{"compound": "gaseous MoH2(cyclo[C(CH2CH2)CHCHCHCH])(EtCp)", "method": "ωB97M-V//ωB97X-D3(BJ)", "spin multiplicity of the ground state": 2}
{"compound": "gaseous W((CH3)3CN)2(CH3NCH2)(N(CH3)2)", "method": "ωB97M-V//ωB97X-D3(BJ)", "spin multiplicity of the ground state": 2}
{"compound": "gaseous Ni(acac)(CH3)", "system": "acac: acetylacetonate", "method": "ωB97M-V//ωB97X-D3(BJ)", "spin multiplicity of the ground state": 3}
{"compound": "gaseous Rh(OH)2F4", "method": "ωB97M-V//ωB97X-D3(BJ)", "spin multiplicity of the ground state": 4}